## Ni12GaAs3 (P4/mmm, #123)
r²SCAN results
mean Bader basin volume (Ni): 10.5 Å³
mean Bader basin volume (Ga): 11.1 Å³
mean Bader basin volume (As): 13.8 Å³

## Sc2HfAuN (P4/mmm, #123)
r²SCAN results
mean Bader basin volume (Sc): 10.7 Å³
mean Bader basin volume (Hf): 14.8 Å³
mean Bader basin volume (Au): 34.6 Å³
mean Bader basin volume (N): 12.8 Å³

## Tl2AgUSe4 (P2/m, #10)
r2SCAN+rVV10 results
mean Bader basin volume (Tl): 29.2 Å³
mean Bader basin volume (Ag): 19.6 Å³
mean Bader basin volume (U): 20.1 Å³
mean Bader basin volume (Se): 29.4 Å³

## Ni2FePdO6 (R3, #146)
r2SCAN+U results
mean Bader basin volume (Ni): 8.2 Å³
mean Bader basin volume (Fe): 7.6 Å³
mean Bader basin volume (Pd): 10.9 Å³
mean Bader basin volume (O): 10.9 Å³

## Hf5Mn4Rh (P4/mmm, #123)
r²SCAN results
mean Bader basin volume (Hf): 14.8 Å³
mean Bader basin volume (Mn): 17.6 Å³
mean Bader basin volume (Rh): 20.9 Å³

## Nb2Co2Au (P4/mbm, #127)
r²SCAN results
mean Bader basin volume (Nb): 13.4 Å³
mean Bader basin volume (Co): 13.3 Å³
mean Bader basin volume (Au): 20.2 Å³

## Rb2LiInBi2 (Ibam, #72)
r2SCAN+rVV10 results
mean Bader basin volume (Rb): 32.3 Å³
mean Bader basin volume (Li): 4.5 Å³
mean Bader basin volume (In): 26.8 Å³
mean Bader basin volume (Bi): 58.5 Å³

## PdSe (P63/mmc)
r²SCAN results
mean Bader basin volume (Pd): 16.2 Å³
mean Bader basin volume (Se): 20.6 Å³

## Ru2Ge (Pnma, #62)
r²SCAN results
mean Bader basin volume (Ru): 14.7 Å³
mean Bader basin volume (Ge): 11.9 Å³

## Ag3ZrBr2Cl6 (C2/m, #12)
r2SCAN+rVV10 results
mean Bader basin volume (Ag): 18.8 Å³
mean Bader basin volume (Zr): 11.7 Å³
mean Bader basin volume (Br): 32.5 Å³
mean Bader basin volume (Cl): 27.9 Å³

## C15H14N2O (P-1, #2)
r2SCAN+rVV10 results
mean Bader basin volume (C): 10.1 Å³
mean Bader basin volume (H): 6.1 Å³
mean Bader basin volume (O): 19.4 Å³
mean Bader basin volume (N): 13.5 Å³

## SrIrGe2 (Cmcm, #63)
r²SCAN results
mean Bader basin volume (Sr): 18.4 Å³
mean Bader basin volume (Ir): 24.7 Å³
mean Bader basin volume (Ge): 21.0 Å³

## HfZrTiAg (P4mm)
r²SCAN results
mean Bader basin volume (Hf): 21.0 Å³
mean Bader basin volume (Zr): 20.6 Å³
mean Bader basin volume (Ti): 14.9 Å³
mean Bader basin volume (Ag): 22.8 Å³

## Co3Ga (P6_3/mmc, #194)
r²SCAN results
mean Bader basin volume (Co): 11.2 Å³
mean Bader basin volume (Ga): 11.9 Å³

## Y3Al11 (Immm)
r²SCAN results
mean Bader basin volume (Y): 16.7 Å³
mean Bader basin volume (Al): 20.0 Å³

## C18H16Cl2 (P-1, #2)
r2SCAN+rVV10 results
mean Bader basin volume (C): 10.6 Å³
mean Bader basin volume (H): 6.2 Å³
mean Bader basin volume (Cl): 29.3 Å³

## SrLa4Bi5 (Immm)
r2SCAN+rVV10 results
mean Bader basin volume (Sr): 21.1 Å³
mean Bader basin volume (La): 25.4 Å³
mean Bader basin volume (Bi): 49.1 Å³

## HoAu (Pm-3m)
r²SCAN results
mean Bader basin volume (Ho): 16.2 Å³
mean Bader basin volume (Au): 28.6 Å³

## K2CrI4 (I4/mmm, #139)
r2SCAN+U+rVV10 results
mean Bader basin volume (K): 24.5 Å³
mean Bader basin volume (Cr): 13.2 Å³
mean Bader basin volume (I): 51.9 Å³

## Cs4LiCa3Br12 (Im-3m, #229)
r2SCAN+rVV10 results
mean Bader basin volume (Cs): 40.6 Å³
mean Bader basin volume (Li): 3.9 Å³
mean Bader basin volume (Ca): 13.0 Å³
mean Bader basin volume (Br): 41.1 Å³

## ordered W0.25Mo0.75 (Fm-3m, #225)
r²SCAN results
mean Bader basin volume (W): 17.0 Å³
mean Bader basin volume (Mo): 15.3 Å³

## monoclinic NiP2 (C2/c)
r²SCAN results
mean Bader basin volume (Ni): 12.4 Å³
mean Bader basin volume (P): 15.8 Å³

## K3DyV2O8 (P-3m1, #164)
r²SCAN results
mean Bader basin volume (K): 19.5 Å³
mean Bader basin volume (Dy): 13.4 Å³
mean Bader basin volume (V): 7.5 Å³
mean Bader basin volume (O): 17.6 Å³

## Ga2PoSe4 (I4/m)
r2SCAN+rVV10 results
mean Bader basin volume (Ga): 13.9 Å³
mean Bader basin volume (Po): 34.6 Å³
mean Bader basin volume (Se): 30.7 Å³